* H2O(ads) → OH(ads) + H(ads) on MoSi2(112) (tetragonal, Si termination, O precoverage 14.5 nm⁻²), 1.24 nm² cell: optB88-vdW//rev-vdW-DF2 (remark: the same calculation in rev-vdW-DF2 missed its lab check on clean surfaces' barriers; the layer has a lower arrangement that the search missed; the barrier may be too high, as the path starts above the reactants' lowest state; the surface itself rearranges; the layer rearranges into a higher form than its reference, and a lower one may exist; may include a further rebuilding of the surface) energy of the transition state less that on the clean surface, both relative to the gas 0.19 eV
* wurtzite indium nitride (#186), Sn(In), charge +1, no free-carrier scattering, 1e20 defects/cm³: r²SCAN + T-matrix and Boltzmann transport (remark: this method missed its lab check on dopants that give free carriers; the defect's scattering is probably a little low) lattice thermal conductivity at 300 K (perpendicular to c) 94.9 W/(m K), lattice thermal conductivity at 300 K (along c) 102 W/(m K)
* silicon carbide (SiC) (#186), substitutional Sn on the Si site at the (3,1) single Shockley stacking fault on the (0001) plane, 4H polytype, Zhdanov numbers counted towards the Si face, charge 0, relative to its hexagonal site in the bulk: r²SCAN (VASP) (remark: not checked against measurements) site energy (0.9 Å from the fault's middle towards the anion face, in cubic stacking) 0.045 eV, site energy (1.6 Å from the fault's middle towards the cation face, in hexagonal stacking) 0.001 eV, site energy (3.5 Å from the fault's middle towards the anion face, in cubic stacking) 0.040 eV, site energy (4.1 Å from the fault's middle towards the cation face, in hexagonal stacking) -0.007 eV, site energy (13.5 Å from the fault's middle towards the anion face, in cubic stacking) 0.043 eV
* gaseous MoO2(SiCl3)Cl: ωB97X-D3(BJ) (remark: a species has a lower, rearranged form) dipole moment 1.07 D
* H transfer to the surface, SiH2OC(CH3)(CHC(CH3)(O))* → SiHOC(CH3)(CHC(CH3)(O))* + H*, on Ru(10-11): harmonic transition-state theory on optB88-vdW//rev-vdW-DF2 (remark: the same calculation in rev-vdW-DF2 missed its lab check on barriers; no saddle, as the path falls straight to the products; a reactant or product has no intact minimum; further bonds break past the saddle) log10 of the backward rate constant in s⁻¹ (300 °C, per site at unit coverages) 12.9
* gas-phase dissociation SiHMeCl2 → SiHCl2 + CH3: B2GP-PLYP-D3(BJ)//ωB97X-D3(BJ) (remark: not checked against measurements) bond dissociation energy at 0 K 3.87 eV
* first transition state in the aqueous cleavage of the Hf-N bond of Hf(OH)3-NHHf(OH)3 (a cluster model of the oxidised surface of a nitride of Hf) by HCl, 3 further explicit waters, etchant at 1 mol/L, its parts already together, a path on which the metal first binds the new group; at this point: Hf-Cl forms: ωB97M-V/SMD//B3LYP-D4 Hf-N Wiberg bond order (bond to the leaving group) 0.56, intrinsic atomic orbital charge on the central Hf 1.78 e, intrinsic atomic orbital charge on the leaving N -0.97 e, Hf-Cl Wiberg bond order (forming bond) 0.17
* AlMe3 adsorbed on amorphous SiO2 with 2.1 OSiMe3 and 2.1 OH per nm², coverage 0.69 per nm², intact: HSE06-D3//r²SCAN+rVV10 (remark: not checked against measurements; distant slab atoms move, so it may depend on the cell's size; one small patch, and a learned potential made the glass; the surface is metastable, as it has a lower form) adsorption energy (against half a free Al2Me6 molecule) -0.60 eV
* bare platinum(111), reaction HfCpCl3 → HfCl3* + C5H5* (HfCpCl3 = trichloro(cyclopentadienyl)hafnium), 1.07 nm² cell: RPBE//r²SCAN+rVV10 (remark: r2SCAN+rVV10 missed its lab check on barriers; a lower path may exist; its electronic state is in doubt; the saddle covers only part of the step) activation barrier (from the adsorbed state) 0.98 eV, transition-state energy (relative to the separated reactants) 1.61 eV
* O vacancy binding two H atoms in amorphous In-Ga-Zn-O (In:Ga:Zn = 4:2:3), Fermi level at the conduction band minimum, against ½O2 and ½H2: HISS (remark: a learned potential made the glass; not checked against measurements) standard deviation over sites of the formation energy (charge +2) 0.43 eV, standard deviation over sites of the formation energy (charge 0) 0.55 eV
* clean W(110) compared with amorphous SiO2 with an OH density of 4.1 nm⁻², initial uptake of (cyclopentadienyl)trimethoxohafnium after the inhibitor acetylacetone (enol) (100 Pa; a full layer wherever it stays), precursor at 10 Pa: transition-state theory on rev-vdW-DF2//r²SCAN+rVV10 (no better than guessing on published processes) (remark: this method missed its lab check on sticking probabilities; first steps on ideal surfaces, not a film's selectivity; one patch of a glass that a learned potential made; the slab has a lower form; this approach missed its lab check on selectivity; uptake on W(110) is rough) log10 of the uptake rate on W(110) over that on SiO2 (150 °C) -20.4, log10 of the uptake rate on W(110) over that on SiO2 (250 °C) -18.3, log10 of the uptake rate on W(110) over that on SiO2 (350 °C) -15.9
* interstitial O in amorphous In-Ga-Zn oxide (In:Ga:Zn = 1:1:2), at a site where it rests at charge 0 as a peroxide ion, with O bonded to Ga at 2.14 Å, Zn at 2.16 Å, In at 2.22 Å, and O bonded to Ga at 1.91 Å, Zn at 2.10 Å, Zn at 2.11 Å: HSE06 (relaxed in HSE06) (remark: a learned potential made the glass; not checked against measurements, and a related check on crystals missed; one site in one model) effective correlation energy U -0.79 eV
* transition-state structure for vapor-phase formation of Si(CH3)3(NHSiH2NHSiH2OCH3) from Si(CH3)3(OCH3) and cyclo-(NHSiH2NHSiH2), singlet path; second reactant: a molecular model of a silazane ring of two Si; surface modeled: silicon nitride: ωB97X-D3(BJ) Si-O distance (breaking bond) 1.92 Å, Si-O Mayer bond order (breaking bond) 0.54, Si-N distance (breaking bond) 1.99 Å, Si-N Mayer bond order (breaking bond) 0.63, Si-N distance (forming bond) 1.98 Å, Si-N Mayer bond order (forming bond) 0.68
* gaseous Ir(EtCp)2, name: bis(ethylcyclopentadienyl)iridium: ωB97M-V//ωB97X-D3(BJ) C 2p share of the orbital emptied by vertical ionization 50 %, Ir 5d share of the orbital emptied by vertical ionization 44 %, Ir 6s share of the orbital emptied by vertical ionization 5 %, root-mean-square radius of the orbital emptied by vertical ionization 2.2 Å
* ZrO2 + 12.5 at.% C (cation basis), orthorhombic Pbca, antipolar, stress-free, one quasi-random Zr28C4O64 cell: HSE06 on r²SCAN+rVV10 geometries (remark: not checked against measurements) theoretical band gap (counting any defect levels) 4.74 eV
* amorphous In-Ga oxide (In:Ga = 1:2), O atom (bonded to 2 In and 1 Ga at 1.81 to 2.06 Å), defect-free, quenched sample 2: r2SCAN (remark: such values missed their lab check; a learned potential made the glass) quadrupole coupling C_Q of ¹⁷O 5.19 MHz, field-gradient asymmetry η 0.49
* monoanion [VO2(C2H4NO2)(OH)]⁻ in water solution, distorted trigonal bipyramidal, singlet, ligand bound by 1 amine N and 1 carboxyl O; ligand, in any protonation state: glycinate: ωB97M-V/SMD//B3LYP-D4 with no outer waters intrinsic atomic orbital charge on V 1.39 e, intrinsic atomic orbital charge on the glycinate ligand -0.49 e, intrinsic atomic orbital charge on the hydroxide ligand -0.50 e, mean intrinsic atomic orbital charge per oxo ligand -0.70 e, intrinsic atomic orbital charge on the most positive H 0.387 e
* Cl-passivated Si0.5Ge0.5(001)-(2×1) strained to the Si lattice constant (−2.0%), reaction SiCl2(g) + Cl* → SiCl3* (insertion in a surface bond) at a surface Si atom, 2.36 nm² cell: transition-state theory on HSE06-D3(BJ)//r²SCAN+rVV10 (remark: not checked against measurements; one random arrangement of the alloy) log10 of the rate of crossing the barrier in s⁻¹ (from the gas at 1 Torr, per free site, 400 °C) 1.0, log10 of the rate of crossing the barrier in s⁻¹ (from the gas at 1 Torr, per free site, 600 °C) 1.1, log10 of the rate of crossing the barrier in s⁻¹ (from the gas at 1 Torr, per free site, 800 °C) 1.2, log10 of the rate of crossing the barrier in s⁻¹ (from the gas at 1 Torr, per free site, 1000 °C) 1.3, log10 of the rate constant of crossing the barrier in s⁻¹ (from the adsorbed state, 400 °C) 9.0, log10 of the rate constant of crossing the barrier in s⁻¹ (from the adsorbed state, 600 °C) 9.6
* cadmium–rhenium neutral-atom pair in isolation, lowest electronic state found, relative to the separate atoms: scalar-relativistic CCSD(T) (remark: not checked against measurements; lacks spin-orbit coupling, which matters here) interaction energy (1.8 Å apart) 11.70 eV, interaction energy (2 Å apart) 5.577 eV, interaction energy (2.2 Å apart) 2.603 eV, interaction energy (2.6 Å apart) 0.475 eV, interaction energy (2.8 Å apart) 0.148 eV
* tantalum disilicide (TaSi2) (#180), tantalum-on-silicon-site plus silicon monovacancy pair: RPBE (remark: not checked against measurements) binding energy (positive if they attract) (Si vacancy and Ta on Si's site) 1.29 eV
* gaseous RhCp(CO)(PH3): PBE0-D3(BJ) dipole moment 2.52 D, HOMO energy -5.44 eV, theoretical HOMO-LUMO gap 4.53 eV, zero-point energy 316.9 kJ/mol, standard entropy at 298 K 419 J/(mol K), harmonic wavenumber of the strongest infrared band 2070 cm-1
* reaction SiH2Cl2* → SiH2Cl* + Cl* on Si-terminated C54-TiSi2(111) precovered with 10.3 Cl per nm², 1.36 nm² cell: harmonic transition-state theory on RPBE//rev-vdW-DF2 (remark: the surface itself rearranges; the layer rearranges into a lower form than its reference; an adsorbed state may be short-lived; the layer has a lower arrangement that the search missed; counts from the reactant's rearranged layer; may include a further rebuilding of the surface; only an estimate, as no saddle converged) log10 of the backward rate constant in s⁻¹ (300 °C, per site at unit coverages) -12.0
* amorphous WO3 with 4.1 OH per nm² (a model of tungsten's native oxide), reaction HfCp2Me2 → Hf(C5H5)2Me* + Me* (HfCp2Me2 = bis(cyclopentadienyl)dimethylhafnium), 1.46 nm² cell: HSE06-D3(BJ)//r²SCAN+rVV10 (remark: not checked against measurements; one patch of a glass that a learned potential made) reaction energy (from the separated reactants to the adsorbed products) -1.52 eV
* cyclo-CH2CH2CH2CHCH/Al3Sc(111) (Al/Sc termination): detailed balance with unit sticking on r²SCAN+rVV10//rev-vdW-DF2 (remark: the same calculation in rev-vdW-DF2 missed its lab check on binding energies) log10 of the desorption rate constant in s⁻¹ (200 °C) 8.0, log10 of the desorption rate constant in s⁻¹ (300 °C) 9.6, log10 of the desorption rate constant in s⁻¹ (400 °C) 10.8
* pristine TiN (100) facet, C atom (bonded to 2 H, N and C; one of 3 alike) of intact adsorbed NEt3, coverage 0.86 per nm²: PBEsol ΔSCF on r²SCAN+rVV10 geometries (remark: not checked against measurements; the hole is probably overscreened in this small cell) core-level C 1s binding-energy shift (relative to C bonded to 2 H, N and C in gaseous NEt3, after adding the adsorbate-free surface's work function) -1.15 eV
* chromium–thallium neutral-atom pair in isolation, lowest electronic state found, spin-unrestricted: scalar-relativistic r²SCAN net number of unpaired spins (1.3 Å apart) 7, net number of unpaired spins (2.4 Å apart) 5, net number of unpaired spins (2.6 Å apart) 5
* aqueous conversion of C6H6O7²⁻ (singlet, closed by a hydrogen bond from an acidic OH to another of its oxygens, protonated at alcohol O and carboxyl O) to C6H6O7²⁻ (singlet, protonated at alcohol O and carboxyl O), ligand, in any protonation state: citrate: r²SCAN-D4/SMD//B3LYP-D4 with no outer waters (remark: not checked against measurements) standard Gibbs energy change at 25 °C 30.4 kJ/mol
* α-Al2O3 (R-3c), F on O's site, in its lowest form at each charge: r2SCAN (remark: not checked against measurements) relaxation volume (charge -1, Fermi level at the valence band top) 7.6 Å³, relaxation volume (charge -1, Fermi level at the conduction band bottom) -0.3 Å³, slope of the formation energy with tensile biaxial strain in the (001) plane (charge -1, Fermi level at the valence band top) -329 meV/%, slope of the formation energy with tensile strain under uniaxial stress along [100] (charge -1, Fermi level at the valence band top, minimum over orientations) -175 meV/%, slope of the formation energy with tensile strain under uniaxial stress along [100] (charge -1, Fermi level at the valence band top, maximum over orientations) -65 meV/%
* ligand substitution in water (C4H4O6²⁻ + [Ce(H2O)8]³⁺ ⇌ [Ce(C4H4O6)(H2O)6]⁺ + 2 H2O), ligand, in any protonation state: L-tartrate: ωB97M-V/SMD//B3LYP-D4 with no outer waters (remark: this method missed its lab check; the method's mean absolute error on like measurements is 8.1 log units) log10 of the binding constant at 25 °C 11.1, standard Gibbs energy of reaction at 25 °C -63.2 kJ/mol
* reaction Co(EtCp)* → Co* + (EtCp)* on Al/Co-terminated CoAl(110): RPBE//rev-vdW-DF2 (remark: this method puts whole depositions too far uphill; may include the slab's own magnetism; the program warned about an electronic state) reaction energy (each species adsorbed separately) 1.01 eV
* vapor-phase elimination of atomic O from MnO2Cl to give MnOCl: PBE0-D3(BJ)//ωB97X-D3(BJ) (remark: not checked against measurements; a ground state's spin is unsure) bond dissociation energy at 0 K 3.29 eV
* silicon-I, H(i)-Ag(Si) pair, net spin 1 μB at charge +1 and 2 μB at charge 0: r2SCAN (remark: the spin is unsure; this method missed its lab check) transition level above valence band (+1/0) 0.06 eV, transition level below conduction band (+1/0) 0.71 eV